{"compound": "intermetallic YIn6", "space_group": "P4/nbm", "system": "(101) surface plane, 7.7 Å thin film", "method": "TASK", "N(E) within ~0.2 eV of EF [states/eV per atom]": 0.402}
{"compound": "Ag3AuS2", "space_group": "Ibam", "system": "(010) surface, 19.0 Å film", "method": "r²SCAN", "theoretical minimum direct band gap [eV]": 1.721}